DFT results

We ran r2SCAN-L on AgAuIn2 (space group P4/mmm) (at 10 GPa) and found that its density of electronic states g(E) within roughly 0.2 eV on either side of the Fermi level is 0.269 states/eV per atom.
We ran BEEF-vdW on RhNb (space group P4/mmm, No. 123) (+1.6% biaxial strain parallel to (100), zero out-of-plane strain) and found that its density of electronic states g(E) within roughly 0.2 eV on either side of the Fermi level is 0.908 states/eV per atom, its mean Fermi speed is 5.637 10⁵ m/s, its strain energy per atom is 11.36 meV/atom and its mean in-plane stress σ_∥ (positive = tensile) is 7.502 GPa.
When V2TiS4Se2 (space group P-3m1, No. 164) is calculated with DFT-LDA, the density of electronic states g(E) within roughly 0.2 eV on either side of the Fermi level is 0.527 states/eV per atom, the spin polarization near the Fermi level is 6.82 % and the largest local magnetic moment (spin contribution) is 0.633 μ_B.
We ran DFT (r2SCAN) on Ru2TaTi (space group Cmcm, No. 63) (remark: doubtful: the average over energy may be far from the value at the Fermi level itself, and can even change the other way) and found that its density of electronic states g(E) within roughly 0.2 eV on either side of the Fermi level is 0.921 states/eV per atom.
When YbNi2Si2 (space group I4/mmm) (-1.5% biaxial strain in the (100) plane) is calculated with hybrid DFT (HSE06), the density of electronic states g(E) within roughly 0.2 eV on either side of the Fermi level is 0.487 states/eV per atom, the strain energy per atom is 4.724 meV/atom and the mean in-plane stress σ_∥ (positive = tensile) is -3.546 GPa.
When Al4Ni2IrRu (space group Pmm2, No. 25) is calculated with DFT (PBEsol), the density of electronic states g(E) within roughly 0.2 eV on either side of the Fermi level is 0.438 states/eV per atom.
When W2HfTa3 (space group P4/mmm, No. 123) is calculated with DFT (r2SCAN), the density of electronic states g(E) within roughly 0.2 eV on either side of the Fermi level is 0.979 states/eV per atom.
We ran DFT (r2SCAN) on AgIrSr2C (space group P4/mmm, No. 123) and found that its density of electronic states g(E) within roughly 0.2 eV on either side of the Fermi level is 0.335 states/eV per atom, its direction-averaged ω_p is 4.248 eV, its intraband plasma frequency ω_p (E ∥ ab) is 2.104 eV, its Drude ħω_p (c-axis component) is 6.729 eV, its mean ρ_0 × λ over crystal directions is 20.03 10⁻¹⁶ Ω m² and its ρλ figure of merit for basal-plane transport is 71.03 10⁻¹⁶ Ω m².
When Au3In2Sn (space group R32) is calculated with r2SCAN+SOC, the density of electronic states g(E) within roughly 0.2 eV on either side of the Fermi level is 0.380 states/eV per atom.
We ran hybrid DFT (HSE06) on AuPt2Hf (space group P4/mmm, No. 123) and found that its density of electronic states g(E) within roughly 0.2 eV on either side of the Fermi level is 0.625 states/eV per atom and its mean Fermi speed is 3.408 10⁵ m/s.
When AlCu7 (space group Fm-3m, No. 225) (lattice fixed to that of Rh7Al) is calculated with hybrid DFT (HSE06), the density of electronic states g(E) within roughly 0.2 eV on either side of the Fermi level is 0.174 states/eV per atom.
When LaScCu2 (space group Fm-3m) is calculated with hybrid DFT (HSE06), the density of electronic states g(E) within roughly 0.2 eV on either side of the Fermi level is 0.556 states/eV per atom.